thenardite-type Ag2O4S | DFT (PBEsol) (remark: doubtful: the result may have an error that comes from the set-up or the analysis) | lattice constant a 5.455 Å | lattice constant b 11.32 Å | lattice constant c 12.22 Å [measured: a = 5.82 Å (oF56, on the paper's own axes)]
CuAu-I AlAs2In, +1.6% axial strain in the [110] direction | GLLB-SC | theoretical band gap 1.42 eV